[PET-OMat-S (machine-learned potential)] orthorhombic AlIn2NiIr2Ti3 (Amm2): formation energy = -0.6 eV/atom
[PBEsol] rhombohedral Sn2Pb3Se4Te (R3m): formation energy = -0.5 eV/atom